Computed values

## Cu$_2$SiSeS$_2$ (100) [Imm2], terminated by Cu$_2$SiSeS$_2$ over Cu$_2$SiSeS$_2$, from the bulk band edges
HSE06 results
electron affinity (EA): 4.35 eV

## BaAl4O7 [Pmn21], (010) surface, ending in 2 O over BaAl2, from the bulk band edges
r2SCAN results
electron affinity (EA): 2.24 eV

## perovskite potassium trifluoronickelate (210) [Pm$\bar{3}$m], terminated by NiF$_2$ over KF, from the bulk band edges
HSE06 results
electron affinity (EA): 1.39 eV

## VSiF$_6$ (10$\bar{1}$4) [R$\bar{3}$], terminated by F over F and VSiF$_2$, from the bulk band edges
r²SCAN+U results
electron affinity (EA): 2.12 eV

## potassium selenate tellurate (K$_2$(H$_6$TeO$_6$)(SeO$_4$)) [C2/c], (10$\bar{1}$) facet, terminated by K over H, from the bulk band edges
r2SCAN results
electron affinity (EA): 1.99 eV

## SrZn$_2$As$_2$ (10$\bar{1}$2) [P$\bar{3}$m1], terminated by half a plane of Sr over Zn, from the bulk band edges
r2SCAN results
electron affinity (EA): 2.44 eV

## alpha-MnMoO4 [C2/m], (001) surface, ending in 2 O over Mn, from the bulk band edges
r²SCAN+U results
electron affinity (EA): 3.75 eV

## FeSi$_{64}$ (110) [P$\bar{4}$3m], terminated by 16 Si over FeSi$_{16}$, from the bulk band edges
r2SCAN results
electron affinity (EA): 4.56 eV

## Ni$_2$Te$_3$O$_8$ (110) [C2/c], terminated by O over Ni, from the bulk band edges
HSE06 results
electron affinity (EA): 2.49 eV

## tetragonal strontium titanium oxide (001), terminated by TiO$_2$ over SrO, from the bulk band edges
HSE06 results
electron affinity (EA): 3.88 eV
lab value: SrTiO3 (Pm-3m): electron affinity = 3.9 eV

## C3H4KN7O [P21], (001) surface, ending in H over HNO, from the bulk band edges
r²SCAN+rVV10 results
electron affinity (EA): 2.31 eV

## NaLuP2S6 [P-1], (011) surface, ending in S over Na, from the bulk band edges
HSE06 results
electron affinity (EA): 2.94 eV

## Gd2O3 [Ia-3], (110) surface, ending in GdO2 over O, from the bulk band edges
r2SCAN results
electron affinity (EA): 1.01 eV
lab value: Gd2O3 (Ia-3): electron affinity = 2.5 eV

## Ba3Y2Cu2PtO10 [C2/m], (100) surface, ending in YO2 over O, from the bulk band edges
HSE06 results
electron affinity (EA): 0.99 eV

## Ba$_8$In$_8$O$_{19}$ (110) [Cm], terminated by Ba over O and In$_2$O$_3$, from the bulk band edges
r2SCAN results
electron affinity (EA): 1.96 eV

## YAg(CO$_3$)$_2$ (11$\bar{1}$) [C2/c], terminated by O over CO, O, Ag, O and YCO$_2$, from the bulk band edges
r2SCAN results
electron affinity (EA): 4.63 eV

## Mg$_4$VN$_4$ (010) [P$\bar{1}$], terminated by Mg over Mg and 2 N, from the bulk band edges
HSE06 results
electron affinity (EA): 4.09 eV

## Ru$_2$Ge$_3$ (100) [P$\bar{4}$c2], terminated by half a plane of Ge over Ge and 2 Ru, from the bulk band edges
r2SCAN results
electron affinity (EA): 4.09 eV

## zinc aluminum sulfide (ZnAl$_2$S$_4$) [Fd$\bar{3}$m], (311) facet, terminated by half a plane of Al over 3 S, from the bulk band edges
r2SCAN results
electron affinity (EA): 3.92 eV

## Cu$_2$InAlS$_4$ (110) [I$\bar{4}$], terminated by S over CuAl, from the bulk band edges
HSE06 results
electron affinity (EA): 4.15 eV

## Rb2Pt(CN)4 [Imma], (101) surface, ending in N over C, from the bulk band edges
r2SCAN results
electron affinity (EA): 3.66 eV

## KTlO (001) [C2/m], terminated by Tl over O, from the bulk band edges
HSE06 results
electron affinity (EA): 2.50 eV

## Ba$_4$TiAs$_4$ (100) [P$\bar{4}$3n], terminated by 2 Ba over 2 As (out of Ba$_4$As$_2$) and Ti, from the bulk band edges
r²SCAN+rVV10 results
electron affinity (EA): 1.25 eV

## SmCs₃P₂S₈ [P2₁/c], (101)-oriented surface, outermost layer Cs (out of CsS), subsurface half a plane of S, S, S (out of CsS), S (out of CsS), 2 P (out of CsP₂S), CsS (out of CsP₂S), Cs (out of CsS), Sm, 2 S, Cs (out of CsS), 2 S, half a plane of S, S, S (out of CsS) and 2 S, from the bulk band edges
r²SCAN+rVV10 results
remark: 4f levels left out
electron affinity (EA): 2.16 eV